Simulation summary

| compound | system | theory | remark | result |
|---|---|---|---|---|
| Mg diffusion in Cu (bulk) | - | r2SCAN+rVV10 | the same calculation in r2SCAN missed its lab check | migration barrier of the Mg_Cu–V_Cu complex 0.80 eV |
| Mg diffusion along the coincidence interface of Cu(111) with N-terminated WC-type TaN(0001) | matched at 4:3 surface cells, rotated by 30°, TaN strained by -0.6% and -0.6% | PBEsol | the same calculation in r2SCAN missed its lab check; an idealized interface | migration energy of the substitutional magnesium–copper vacancy complex along [1̄01] 0.74 eV; migration energy of the substitutional magnesium–copper vacancy complex along [12̄1] 0.74 eV |